Crystal & Space group & Case & Functional & Remark & Total spin moment ms of the cell [Bohr magnetons] & Highest spin magnetic moment among all atomic sites [Bohr magnetons] \\
\hline
CoF2 (cobalt fluoride) & P4_2/mnm, tetragonal & Al_Co, under -1.6% of biaxial strain in the (001) plane, 1 in 8 & DFT-r2SCAN & - & 20 & 2.563 \\
ordered In0.5Al0.5N & P3m1, trigonal & C_N (site 5 of 6), 5.56% C & DFT-PBE & doubtful & 0.120 & 0.058 \\
AlB3N4 & Pm, monoclinic & Ge_Al, 1 in 4 & mBJ & - & 1 & 0.295 \\
ordered Sc0.125Al0.875N & Cm, monoclinic & Hg_Al (site 3 of 5), 14.3% Hg & DFT-PBE & - & 1 & 0.189 \\
In3GaTe2Se2 & P3m1, trigonal & Hg_In (next to 1 In and 3 Te), 1 in 12 & PBE+D4 & doubtful: the moment doesn't fit the electron count, so bands are partly filled on this k-mesh & 0.787 & 0.044 \\
SiC (silicon carbide) & Cm, monoclinic & Ga_Si (site 6 of 6), 1 in 12 & DFT-HSE06 & doubtful & 0.248 & 0.036 \\
ScGaN2 & R-3m & neutral Ga vacancy, under +1% of biaxial strain in the (0001) plane ({111} on the underlying cubic axes), 28-atom cell & DFT-r2SCAN & doubtful: the moment doesn't fit the electron count, so bands are partly filled on this k-mesh & 1.97 & 0.198 \\
HfSn3O8 & Pmmm & Fe substituting for Sn (site 2 of 3), 1 in 6 & DFT-PBEsol & doubtful: the moment doesn't fit the electron count, so bands are partly filled on this k-mesh & 2.666 & 2.263 \\
ordered Ga0.25Al0.75N & P3m1, trigonal & V_Al[0] (site 1 of 3), 32-atom cell & DFT-r2SCAN & - & 3 & 0.505 \\
Al2O3 & R-3 & Ge substituting for Al (site 1 of 3), 25% Ge & PBE+D3 & doubtful: the moment doesn't fit the electron count, so bands are partly filled on this k-mesh & 0.861 & 0.209 \\
ordered ZnSe0.5Te0.5 & R3m, rhombohedral & Bi_Se, 25% Bi & revPBE & doubtful & 0.003 & 0.001 \\
tetragonal PTO & P4mm, tetragonal & F_O (2-fold site), 1 in 18 & DFT-PBE & doubtful & 0.333 & 0.061 \\
Ge (germanium) & - & N_Ge, 6.25% N & HSEsol & doubtful & 0.246 & 0.019 \\
Ba2CaOsO6 & Fm-3m & Cs substituting for Ba, 1 in 8 & DFT-PBE & not the ground state & 5.938 & 0.862 \\
MnAl2Te4 & I-42m, tetragonal & Ge_Al, 1 in 8 & DFT-PBEsol & doubtful & 0.009 & 4.109 \\
thortveitite (scandium disilicate) & - & Sc_Si[0], 33-atom cell & DFT-PBEsol & - & 1 & 0.255 \\